orthorhombic CsAgNiF₅ in No. 74 was studied in r2SCAN+U, where its formation energy from the elements equals -2.14 eV per atom.
orthorhombic RuBr₂Cl in No. 38 was studied in r2SCAN+rVV10, where its formation energy from the elements equals -0.54 eV per atom.